Calculated properties

thermal ALD MoSi2 grown on Si-terminated (10-11) hexagonal MoSi2 with MoO2Cl2, Si2Cl6 and H2 dosed in that order, doses: 10 Pa for 2 s then 100 Pa for 10 s then 100 Pa for 10 s, with 5 s purges; a mean-field microkinetic model on RPBE//rev-vdW-DF2 (worse than guessing on published processes) (remark: this model missed its lab check; some by-products' volatility is assumed; saturation is unsure, as dense layers rebuild the surface; no growth of MoSi2, with solid SiO2 favoured; that may be false, as this functional puts deposition too far uphill); net Mo gain per ALD cycle at a substrate temperature of 100 °C 0.00 atoms/nm²; net Si gain per ALD cycle at a substrate temperature of 100 °C 0.00 atoms/nm²; net Mo gain per ALD cycle at a substrate temperature of 200 °C 0.00 atoms/nm²; net Si gain per ALD cycle at a substrate temperature of 200 °C 0.00 atoms/nm²; net Mo gain per ALD cycle at a substrate temperature of 300 °C 0.00 atoms/nm²; net Si gain per ALD cycle at a substrate temperature of 300 °C 0.00 atoms/nm²